FeNb3 [No. 223] | DFT-r2SCAN | magnetic moment per atom 0.00 μ_B/atom